At the RPBE//rev-vdW-DF2 level, the reaction HCl* → Cl* + H* on Si-terminated C54-TiSi2(111) precovered with 7.3 Cl per nm² (cell cross-section 1.36 nm^2) (remark: the surface itself rearranges; an adsorbed state may be short-lived; the layer has a lower arrangement that the search missed; counts from the reactant's rearranged layer; the top may be too high, as its layer is in a higher form than the reactant's; may include a further rebuilding of the surface) shows a reverse activation barrier from the separately adsorbed products of 0.88 eV.

According to r2SCAN+rVV10//rev-vdW-DF2, the reaction CO* → C* + O* on Mo(110) precovered with 7.1 CO per nm² (1.12 nm² cell) (remark: the same calculation in rev-vdW-DF2 missed its lab check on clean surfaces' barriers; the layer rearranges into a higher form than its reference, and a lower one may exist; the barrier may be too high, as the path starts above the reactants' lowest state) has a reverse activation barrier from the separately adsorbed products of 3.21 eV.

According to optB88-vdW//rev-vdW-DF2, SiH4* → SiH3* + H* on acac-precovered Rh(111) (1.9 acac/nm²) (1.57 nm² cell, acac: acetylacetonate) (remark: the same calculation in rev-vdW-DF2 missed its lab check on clean surfaces' barriers; an adsorbed state may be short-lived; the saddle is mainly another motion than the bond's breaking) has a reverse activation barrier from the separately adsorbed products of 1.62 eV.

According to rev-vdW-DF2, HF* → F* + H* on F-precovered Ru(0001) (9.8 F atoms/nm²) (cell cross-section 1.02 nm^2) (remark: this method missed its lab check on clean surfaces' barriers; the barrier may be too high, as the path starts above the reactants' lowest state; the layer rearranges into a higher form than its reference, and a lower one may exist) has a reverse activation barrier from the separately adsorbed products of 1.15 eV and an energy of the transition state relative to the gas-phase reactant of 0.89 eV.

According to optB88-vdW//rev-vdW-DF2, the reaction SiH4* → SiH3* + H* on Si-terminated tetragonal MoSi2(112) precovered with 4.0 N(CH3)2 per nm² (cell cross-section 1.24 nm^2) (remark: the same calculation in rev-vdW-DF2 missed its lab check on clean surfaces' barriers; an adsorbed state may be short-lived; the saddle has no imaginary mode on a rigid slab) has a reverse activation barrier from the separately adsorbed products of 1.44 eV.

According to optB88-vdW//rev-vdW-DF2, the reaction CuCl* → Cu* + Cl* on Al-terminated θ-CuAl2(001) precovered with 6.8 CH3 per nm² (cell cross-section 1.46 nm^2) (remark: the same calculation in rev-vdW-DF2 missed its lab check on clean surfaces' barriers; the surface itself rearranges; the layer rearranges into a higher form than its reference, and a lower one may exist; an adsorbed atom has sunk below the surface; the saddle has no imaginary mode on a rigid slab) has a reverse activation barrier from the separately adsorbed products of 0.98 eV.

According to r2SCAN+rVV10//rev-vdW-DF2, the reaction HCl* → Cl* + H* on Al/Ni-terminated NiAl(110) precovered with 8.5 O per nm² (0.94 nm² cell) (remark: the same calculation in rev-vdW-DF2 missed its lab check on clean surfaces' barriers; the surface itself rearranges; the layer rearranges into a higher form than its reference, and a lower one may exist; the barrier may be too high, as the path starts above the reactants' lowest state) has a reverse activation barrier from the separately adsorbed products of 1.36 eV.

According to r2SCAN+rVV10//rev-vdW-DF2, CH2* → CH* + H* on Ir(111) precovered with 3.9 C/nm² (cell cross-section 1.03 nm^2) (remark: the same calculation in rev-vdW-DF2 missed its lab check on clean surfaces' barriers; the layer rearranges into a lower form than its reference; the search may have missed a lower arrangement of the layer; the top lies below the separated reactants or products) has a reverse activation barrier from the separately adsorbed products of 0.49 eV.

According to rev-vdW-DF2, the reaction Co(CH2CHCH2)(CO)3* → Co(CH2CHCH2)(CO)2* + CO* on Co/Si-terminated CoSi(100) precovered with 3.8 CO per nm² (cell cross-section 1.56 nm^2) (remark: this method missed its lab check on clean surfaces' barriers; an adsorbed state may be short-lived; the barrier may be too high, as the path starts above the reactants' lowest state; an earlier saddle may be higher) has a reverse activation barrier from the separately adsorbed products of 2.38 eV.

At the optB88-vdW//rev-vdW-DF2 level, AlH(CH3)2* dissociation to AlH(CH3)* and CH3* on Al–Sc-terminated Al3Sc(111) with an adlayer of 16.4 Al atoms nm⁻² (cell cross-section 1.16 nm^2) (remark: the same calculation in rev-vdW-DF2 missed its lab check on clean surfaces' barriers; the surface itself rearranges; an adsorbed state may be short-lived; counts from the reactant's rearranged layer) shows a reverse activation barrier from the separately adsorbed products of 0.92 eV.

At the RPBE//rev-vdW-DF2 level, the reaction HCl* → Cl* + H* on Si-terminated CoSi2(111) precovered with 5.4 SiCl per nm² (cell cross-section 1.12 nm^2) shows a reverse activation barrier from the separately adsorbed products of 0.80 eV, an energy of the transition state relative to the gas-phase reactant of 0.48 eV and an energy of the transition state less that on the clean surface, both relative to the gas of 0.11 eV.